Calculated properties

amorphous Si₃N₄ with 4.3×10¹⁴ cm⁻² NH₂ and 4.3×10¹⁴ cm⁻² NH, reaction C4H11N* → C4H8 + H2N* + H* at a full inhibitor layer of butylamine (bound by BuNH2 → C4H11N*; 1.7 per nm²), supercell area of 1.16 nm² by ωB97M-V//r2SCAN+rVV10 (remark: r2SCAN+rVV10 missed its lab check on layers' densities and losses; its edge-sharing tetrahedra may be unusually reactive; one patch of a glass that a learned potential made; other bonds change too; the slab has a lower form) => largest Ea from a path minimum 1.70 eV, desorption energy E_des of the gas-phase product 0.53 eV